Computed values

Al₄SnO₇ [No. 31], (100) slab, terminated by a half layer of SnO, with AlO beneath, from the bulk band edges / DFT (r2SCAN) / electron affinity 2.36 eV
ScCo₂ [No. 227], (100) slab, terminated by a half layer of Co, with Sc beneath / DFT (r2SCAN) / WF 3.67 eV
TaVO₄ [No. 12], (110) slab, O-terminated, with O and V beneath / r²SCAN+U / surface energy per unit area 0.97 J/m2
SrCeI4 [C2/c], (010) surface, ending in 2 I over Sr / DFT (r2SCAN) / isotropic surface stress f (tensile positive) 0.0 N/m
Zr₂Ni₇ [No. 12], (001) slab, terminated by 2 Ni, with Zr beneath / DFT (r2SCAN) / surface relaxation Δz of the outer Ni atoms (relative to the slab center, outward positive) -0.06 Å
GaN, (V_N–Fe_Ga) defect complex / hybrid DFT (HSE06) / total magnetization for charge state q = +3 5 Bohr magnetons / total magnetization for charge state q = +2 4 Bohr magnetons / total magnetization for charge state q = +1 5 Bohr magnetons / total magnetization for charge state q = 0 4 Bohr magnetons / total magnetization for charge state q = -1 3 Bohr magnetons
LaCuZnP₂ [No. 156], (112̄0) slab, LaCuZnP₂-terminated, with LaCuZnP₂ beneath / DFT (r2SCAN) / isotropic surface stress f (tensile positive) 0.5 N/m
V₃S₄ [No. 176], (0001) slab, V₃S₄-terminated, with V₃S₄ beneath / DFT (r2SCAN) / surface energy per unit area 0.86 J/m2
Hf₂Mn₃Fe [No. 166], V_Hf⁰ center, Hf-rich / DFT (r2SCAN) / formation energy E_f 3.67 eV
CuMgVO₄ [No. 63], Mg_Cu center / r²SCAN with HSE06 band edges (remark: further charges may be stable) / charge-state transition level (+1/0) referenced to the VBM 1.73 eV / donor ionization energy (+1/0) 0.91 eV
Y₂V₂O₇ [No. 227] / r²SCAN+U / total magnetic moment per atom 0.18 μB per atom
α′-Ag3In [Pm-3m], (111) surface, ending in Ag3In over Ag3In / DFT (r2SCAN) / WF 4.41 eV
anatase TiO2 [I41/amd], O migration by the vacancy mechanism, charge: -2, path: the easiest that leads in all three directions / r²SCAN on a learned potential's paths / 3D migration barrier 1.35 eV
Si, (Sb_Si–C_Si) defect complex / DFT (r2SCAN) / charge-state transition level (+1/0) referenced to the VBM 0.67 eV / acceptor ionization energy (0/−1) 0.84 eV
stannite Cu₂HgSnSe₄, (001) slab, terminated by a half layer of Cu, with 2 Se beneath / DFT (r2SCAN) / surface energy per unit area 0.28 J/m2
LaIr₃Ge₂ [No. 191], (112̄1) slab, terminated by a half layer of Ir, with LaIr₂Ge₂ beneath / DFT (r2SCAN) / surface energy per unit area 1.41 J/m2
Cd₂GeSiP₄ [No. 82], In_Cd center, site 2a at 0 0 0 / r²SCAN with HSE06 band edges / charge-state transition level (+1/0) referenced to the VBM 2.05 eV / donor ionization energy (+1/0) 0.03 eV
rooseveltite (BiAsO₄), N_O center, site 4e at 0.36 0.6 0.03, in the growth that favours it most / r²SCAN with HSE06 band edges / E_f(q = +1, EF = E_VBM) 2.70 eV / E_f(q = 0, EF = E_VBM) 3.71 eV / E_f(q = -1, EF = E_VBM) 5.28 eV
Sc₅NiPd₄ [No. 123], (001) slab, Pd-terminated, with Sc, Pd, Sc, Pd, Sc and Pd beneath / DFT (r2SCAN) / WF 4.49 eV
Cu₃Co(PO₄)₄ [No. 6] / DFT (r2SCAN) / ΔEf -1.63 eV/atom
C₄H₁₂N₂O₁₀P₂V₂ [No. 14], (011) slab, O-terminated, with H beneath / r²SCAN+U+rVV10 / surface energy per unit area 0.61 J/m2
perovskite SrTaO2N [I4/mcm], (101) surface, ending in half a plane of SrN over O, from the bulk band edges / hybrid DFT (HSE06) / electron affinity 3.50 eV
Ge₁₋ₓSnₓ (x = 0.367) [No. 227], random alloy / DFT (r2SCAN) / average first-neighbour Ge–Ge interatomic distance 2.50 Å / ⟨dNN(Ge–Sn)⟩ 2.65 Å / average first-neighbour Sn–Sn interatomic distance 2.78 Å
YOF [No. 62], N_O center / r²SCAN with HSE06 band edges / zero-phonon line for electron capture in charge state 0 4.28 eV / dFC (electron capture, initial charge state 0) 1.34 eV / mean phonon energy Eph for capture of an electron by the 0 charge state 52 meV / lower-bound estimate of the Huang–Rhys parameter S for electron trapping in charge state 0 25.9 / classical CC-diagram barrier to nonradiative electron trapping by a defect of charge 0 1.62 eV / PL band maximum ħω_max for radiative capture of a CBM electron in charge state 0 2.94 eV